Calculated properties

At the DFT-HSE06 level, H in an interstitial position (Hᵢ) in rhombohedral BiBa₂SbO₆ shows a transition level above valence band (+1/-1) of 2.44 eV and a transition level below conduction band (+1/-1) of 0.43 eV. At the DFT-HSE06 level, Hf on La's site in La3AgO6 (P2/m) (site 2n at 0.39 0.5 0.23) (remark: further charges may be stable) shows a transition level above valence band (+1/0) of 1.62 eV and a transition level below conduction band (+1/0) of 0.84 eV. At the DFT-HSE06 level, O replacing Cl (O_{Cl}) in Cd₂AsCl₂ (P2₁/c, no. 14) (Wyck. 4e, frac. coords [0.42, 0.2, 0.92]) shows a transition level above valence band (0/-1) of 0.03 eV and a transition level below conduction band (0/-1) of 1.88 eV. At the r²SCAN+rVV10 with HSE06 band edges level, H in an interstitial position (Hᵢ) in barium indium phosphide Ba₂In₅P₅ (Pnma, no. 62) (remark: further charges may be stable) shows a transition level above valence band (+1/-1) of 0.11 eV and a transition level below conduction band (+1/-1) of 0.75 eV. According to DFT-HSE06, a missing Si atom (v_{Si}) in TiSi₂O₆ (C2/c, no. 15) has a transition level above valence band (-1/-2) of 3.50 eV, a transition level below conduction band (-1/-2) of 1.72 eV, a transition level above valence band (-2/-4) of 4.51 eV and a transition level below conduction band (-2/-4) of 0.70 eV. At the r²SCAN+rVV10 with HSE06 band edges level, a missing Mg atom (v_{Mg}) in ordered Mg₀.₅Cd₀.₅Se (P4̄m2, no. 115) shows a transition level above valence band (-1/-2) of 1.54 eV and a transition level below conduction band (-1/-2) of 0.95 eV. At the r²SCAN+rVV10 with HSE06 band edges level, Fe in an interstitial position (Feᵢ) in 2H-tungsten diselenide (P6₃/mmc, no. 194) shows a transition level above valence band (+1/0) of 1.00 eV, a transition level below conduction band (+1/0) of 0.50 eV, a transition level above valence band (0/-1) of 1.35 eV and a transition level below conduction band (0/-1) of 0.15 eV. According to r²SCAN with HSE06 band edges, a missing Na atom (v_{Na}) in sodium magnesium nickel hydride Na₂Mg₂NiH₆ (Pnma, no. 62) (crystallographic site 4c, frac. coords. [0.33, 0.25, 0.56]) has a transition level above valence band (0/-1) of 0.10 eV and a transition level below conduction band (0/-1) of 2.50 eV.